First-principles data

| crystal | space group | system | theory | remark | result |
|---|---|---|---|---|---|
| Co2Ni3Cu2Al7 | Amm2 | - | MS1 | doubtful: it includes the strain energy of another functional's geometry | E_form -0.57 eV/atom |
| NbW3Mo | Fmm2 | at 6 GPa | PBEsol | - | DOS within ~0.2 eV of E_F 0.443 states/eV per atom |
| Cu2ZnGeS4 | Ama2 | +1.5% biaxial strain in the (100) plane | AM05 | - | DOS within ~0.4 eV of E_F 0.307 states/eV per atom |
| TiMn2Al | P4/mmm | - | PBEsol+SOC | - | calculated bandgap 0.00 eV |